At the DFT-r2SCAN level, intermetallic Y<sub>2</sub>Ru<sub>2</sub>Zn<sub>15</sub> in R-3m shows a DOS(E<sub>F</sub>) of 0.26 per eV per atom.
According to DFT-r2SCAN, the zirconium cobalt germanide Zr<sub>5</sub>Co<sub>2</sub>Ge in I4/mcm has a DOS(E<sub>F</sub>) of 0.98 per eV per atom.